Calculated properties

K2NiH5 [P4/mmm, tetragonal] / r²SCAN / E_f -0.27 eV per atom
PbTi3O7 [P21/m, monoclinic] / r²SCAN+rVV10 / E_f -3.03 eV per atom
Ruddlesden-Popper dibarium stannate / r²SCAN+rVV10 / E_f -2.70 eV per atom
Al3CrO6 [R3] / r²SCAN+U / E_f -3.13 eV per atom
YZnGa [P63/mmc, hexagonal] / r²SCAN / E_f -0.66 eV per atom
Ga2SnGeSe6 [Fdd2] / r²SCAN+rVV10 / E_f -0.49 eV per atom
rutile manganous fluoride [P42/mnm, tetragonal] / r²SCAN+U / E_f -2.95 eV per atom [measured: formation enthalpy = -803 kJ/mol, or -2.77 eV/atom (298 K)]
LiNbO3-type gallium iron oxide / r²SCAN / E_f -1.85 eV per atom